First-principles data

r2SCAN+rVV10 run on perovskite CaTiO3, (001) film clamped to the lattice of SrMoO3, space group Pmn21 (remark: not checked against measurements) finished: mean distance between calcium and its coordinating neighbours = 2.497 Å, d_min of Ca bonds = 2.299 Å, effective co-ordination number of calcium = 7.6, largest Ca displacement magnitude u_max from ideal positions = 0.32 Å, mean distance between titanium and its coordinating neighbours = 1.924 Å, d_min of Ti bonds = 1.857 Å
r2SCAN+rVV10 run on Zr-alloyed CaTiO3 perovskite with 6 Zr on the Ti sublattice per 8 formula units, one SQS realization, zero-stress geometry, s.g. P21 (remark: not checked against measurements) finished: mean distance between calcium and its coordinating neighbours = 2.440 Å, d_min of Ca bonds = 2.287 Å, effective co-ordination number of calcium = 6.5, largest Ca displacement magnitude u_max from ideal positions = 0.37 Å, mean distance between zirconium and its coordinating neighbours = 2.089 Å, d_min of Zr bonds = 2.064 Å